Crystal  Space group  Theory  Volume [Å³ per atom]
SnHf₃O₈  P-1  HSE  11.6